## Sr2NiGe2 (C2/m), (010) surface, 8.6 Å film
r2SCAN+SOC results
WF: 3.10 eV

## gallium (#63), (0 1 0) slab, 4.0 Å film
WC results
remark: doubtful
DOS within ~0.2 eV of EF: 0.670 states/eV per atom

## K2Li2HfSe4 (#12), (0 1 0) slab, 8.0 Å film
r²SCAN results
theoretical Eg: 2.17 eV

## Heusler LiNi2Ge (Fm-3m), neutral Ge vacancy, 32-atom cell, from the pure elements
r²SCAN results
E_form: 3.38 eV

## MgZrSb (#129)
r²SCAN results
DOS within ~0.2 eV of EF: 0.287 states/eV per atom

## Al6AsN5 (#157)
SG4 results
volume: 11.9 Å3/atom

## HfTi4C2N3 (R3m)
r²SCAN results
lattice constant a: 3.069 angstrom
cell length c: 37.52 angstrom

## Ti2Sn3S4Se6 (#8), nanosheet, 2 layers
vdW-DF-cx results
cleaving energy: 0.33 J/m2

## AgPd2AuO4 (P2/m), neutral O vacancy (4-fold site), 24-atom cell, from the pure elements
r²SCAN results
E_form: 1.89 eV

## Ru3Co (P63/mmc), (0001) surface, 4.2 Å film
PBEsol results
WF: 5.17 eV

## Pt4Au5 (#139), (1 1 0) slab, 18.1 Å film
PBEsol results
specific surface energy: 1.94 J/m2

## PdAuSnBi (#156), neutral palladium-on-gold antisite defect, 36-atom cell
HSE06 results
DOS within ~0.4 eV of EF: 0.375 states/eV per atom

## Rh4Co (R-3m), (10-11) surface, 4.6 Å film
PBEsol results
specific surface energy: 2.70 J/m2

## SiBiTe3, germanium atom occupying a bismuth lattice site in a sheet, 1 in 6
PBEsol results
remark: doubtful
net spin magnetic moment per cell: 0.499 μB
largest local magnetic moment (spin contribution): 0.062 μB

## Ta4W3 (#166), hafnium atom occupying a tantalum lattice site (next to 4 Ta and 4 W), 1 in 16
TM results
DOS within ~0.4 eV of EF: 0.858 states/eV per atom

## HfZrS2Se2 (Cm), sheet, 1 layer
HSE06+D3 results
cleaving energy: 0.23 J/m2